First-principles data

compound, space group, system, functional, remark, VBM depth below vacuum [eV], experiment
BaCaS2(11-20), P6_3/mmc, 10.4 Å slab, LDA, -, 4.1, -
Cu2S2SeSi(0 1 0), Imm2, 16.5 Å slab, HSE, -, 5.3, -
strontium orthosilicate (Sr2SiO4), Fddd, "(0 0 1) face, 6.4 Å slab", r2SCAN+D4, -, 6.0, -
vanadyl phosphate (VPO5), P4/nmm, "2D sheet, 2L", HSE06+D3, -, 8.8, -
ZrPtSSe3, Cm, "sheet, 2 layers", LDA+SOC, doubtful, 5.2, -
As2CsKZn2(11-20), P-3m1, 10.5 Å slab, r²SCAN, -, 3.6, -
Ca2CdSb2(1 0 0), Cmc2_1, 9.2 Å slab, GGA-PBEsol, -, 4.1, -
O8SiSrV2(10-10), P-3, 9.2 Å slab, BEEF-vdW, -, 8.7, -
Cl2HLa, R3m, "2D sheet, 3L", r2SCAN+D3(BJ), doubtful, 7.9, -
SeTe2Zn3(10-10), P6_3mc, 7.2 Å slab, LDA, -, 5.4, -
wolframite-type scandium niobate(1 1 0), P2/c, 7.3 Å slab, GAM, -, 6.7, -
O6SnSr2Zr(0 1 0), P2_1/c, 5.8 Å slab, HSE, -, 6.0, -
SiTe, Cmc21, "sheet, 1 layer", rev-vdW-DF2, -, 4.4, -
MoO4Zr(1 1 0), I4_1/amd, 8.8 Å slab, TM, -, 3.9, -
rhombohedral Bi2Te3, R-3m, "sheet, 3 layers", rev-vdW-DF2, -, 5.2, Bi2Te3 (R-3m): ionisation energy 5.3 eV (photoemission threshold)
InGaAlP3, Cmc21, "(110) surface, 11.6 Å film", GAM, -, 5.5, -
RaBe2P2, I4/mmm, "(100) surface, 11.3 Å film", BEEF-vdW, -, 4.1, -
manganese gallate (MnGa2O4), C2/m, "(1 1 0) face, 14.3 Å slab", GGA-PBEsol, not the ground state, 4.2, -
S3SeSn2, Cm, "2D sheet, 2L", HSE06@PBE, doubtful, 7.0, -
CdMgSe4Zn2(0 1 0), Cm, 10.3 Å slab, r²SCAN, -, 6.1, -
Cl2INa(10-10), P6_3/mmc, 15.2 Å slab, HSE, -, 6.8, -
BiRhBr6, -, "neutral Bi vacancy in a sheet, 32-atom cell", HSE03, -, 7.1, -
potassium aurate (KAuO2), Cmcm, "(1 0 0) face, 8.7 Å slab", HSE, -, 4.7, -
Mo4S5Se2Te, -, "Cl substituting for Se (site 2 of 2) in a sheet, 1 in 8", HSEsol, doubtful, 4.8, -